ordered TiFeRhIn0.5Ga0.5 [P-4m2] / r2SCAN meta-GGA / absolute value of eQV_zz/h at the indium nucleus: 20.1 MHz / highest nuclear quadrupole resonance frequency of indium: 3.36 MHz / main component V_zz of the EFG tensor at Ga: 0.14 ×10²¹ V/m² / Ga quadrupolar asymmetry parameter η_Q: 0.00 / absolute value of eQV_zz/h at the gallium nucleus: 0.581 MHz / highest nuclear quadrupole resonance frequency of gallium: 0.290 MHz
Zn2VN3 [Cmc21] / r2SCAN meta-GGA / absolute value of eQV_zz/h at the vanadium nucleus: 3.54 MHz / highest nuclear quadrupole resonance frequency of vanadium: 0.757 MHz
Hf2ZrAgN [P4/mmm] / r2SCAN meta-GGA / absolute value of eQV_zz/h at the zirconium nucleus: 55.3 MHz / highest nuclear quadrupole resonance frequency of zirconium: 16.6 MHz / main component V_zz of the EFG tensor at Ag: 1.47 ×10²¹ V/m² / Ag quadrupolar asymmetry parameter η_Q: 0.00 / main component V_zz of the EFG tensor at N: -0.10 ×10²¹ V/m² / N quadrupolar asymmetry parameter η_Q: 0.00
LaZn3Al [Cmme] / r2SCAN meta-GGA / absolute value of eQV_zz/h at the aluminum nucleus: 6.89 MHz / highest nuclear quadrupole resonance frequency of aluminum: 2.07 MHz